First-principles data

| Compound | Symmetry | System | Theory | Remark | Result |
|---|---|---|---|---|---|
| SiCl4(ads) on freestanding ML-MoSe2 | - | molecular adsorption, coverage 0.66 nm⁻² | r2SCAN+rVV10 | - | net charge of the adsorbed species by Bader partitioning -0.01 e; adsorption-induced change in vacuum level, ΔE_vac -0.05 eV |
| Ta | Im-3m | free-standing 1.16 nm thick (100) film, 7 atomic layers, 300 K, current along [011] | PBEsol on rescaled r2SCAN geometries | not checked against measurements | ballistic conductance divided by width (G_b/W) 16.0 G₀/nm; ballistic conductance per unit cross-sectional area 1.08 ×10¹⁵ S/m²; conductance per unit cross section relative to bulk in the ballistic limit 0.601; fraction of bulk conductivity at the same constant scattering time 0.467 |
| monoclinic zirconia | - | complex of a substitutional germanium impurity at the zirconium site and a substitutional carbon impurity at the oxygen site, charge -2, on the O site with 4 Zr at 2.15 to 2.27 Å, atom: C with 1 Ge at 1.90 Å and 3 Zr at 2.24 to 2.31 Å, part of the defect | DFT-r2SCAN | - | ground-state partial charge on carbon from Bader analysis -1.63 e |
| atomic N adsorbed on Si/Ti-terminated Ti5Si3(0001) | - | - | optB88-vdW//rev-vdW-DF2 | the same calculation in rev-vdW-DF2 missed its lab check; the program warned about an electronic state | formation energy with NH3(g) and H2(g) as reference states -1.97 eV |